Calculated properties

With HSE06 ΔSCF on r²SCAN+rVV10 geometries, we obtain for a surface Hf atom (bonded to 5 O and 2 F; 1.4 Å below the surface's top heavy atom; one of 4 alike) of fluorinated monoclinic HfO2(001) surface with 7.6 bridging F atoms per nm² (remark: its lab check passed, but had no case like this; one of several forms of this termination; the surface is metastable, as it has a lower form; less sure for a transition metal in a compound) a Hf 4f7/2 binding energy shift relative to the substrate peak of 0.32 eV.